Simulation summary

## SrPt4Sn2 (space group I4/mcm)
PBE results
calculated density: 12.55 g cm⁻³
energy above the lowest-energy combination of other phases: 82 meV/atom
crystal binding energy relative to isolated atoms: 4.91 eV/atom
density of states at the Fermi level: 0.34 per eV per atom

## MnNiAs (space group Pnma)
r2SCAN results
V/N: 14.4 Å^3/atom

## Rb2AgSbTe4 (space group Fddd, No. 70)
r2SCAN+rVV10 results
computed band gap: 0.00 eV

## Gd3GaO6 (space group Cmc21, No. 36)
r2SCAN results
maximum atomic magnetic moment μ_max: 6.86 μB
net magnetization: 0.00 T
ferromagnetic stabilization energy relative to the lowest competing magnetic order: -3 meV per magnetic atom